First-principles data

When a S–Li defect pair (S_O–Liᵢ) in baddeleyite-type HfO₂ is calculated with hybrid DFT (HSE06) (remark: some electrons of S_O–Li_i(-1) may be the host's own; a level of S_O–Li_i may be missing), the net spin moment (charge -1) is 0 μB.